Computed values

At the CCSD(T)//ωB97X-D3(BJ) level, the gas-phase dissociative electron attachment e⁻ + InMeI2 → InI2⁻ + CH3 (remark: not checked against measurements) shows a thermochemical threshold energy at 0 K of -0.80 eV.